ordered Ba0.5Sr0.5HfO3 (No. 38) by PBEsol (remark: doubtful) → ΔHf -3.40 eV per atom
PbSiC2 (P3m1) by PET-MAD-S 1.6 (machine-learned potential) → ΔHf 0.84 eV per atom
Zr5Al2C3 (No. 166) by r2SCAN (remark: doubtful: it includes the strain energy of another functional's geometry) → ΔHf -0.85 eV per atom
InAuSb2 (No. 156) by MS2 (remark: doubtful: it includes the strain energy of another functional's geometry) → ΔHf 0.11 eV per atom
Sr3SiSe (No. 156) by r2SCAN → ΔHf -0.93 eV per atom
Pt3NiSi4 (No. 36) by LDA (remark: doubtful: it includes the strain energy of another functional's geometry) → ΔHf -0.68 eV per atom
Cs2Pd2PtS4 (No. 69) by r2SCAN → ΔHf -0.91 eV per atom
MnFePt (Cm) by SCAN (remark: doubtful: it includes the strain energy of another functional's geometry) → ΔHf -0.16 eV per atom
ordered Sn0.5Ge0.5SSe (No. 6) by r2SCAN+D3(BJ) → ΔHf -0.35 eV per atom
Mn3Co2PtGe6 (No. 65) by r2SCAN (remark: doubtful: it includes the strain energy of another functional's geometry) → ΔHf -0.08 eV per atom
Ti4ZnSnN2 (No. 187) by LDA → ΔHf -1.29 eV per atom
CuBiO2 (Pnma) by PBEsol → ΔHf -0.77 eV per atom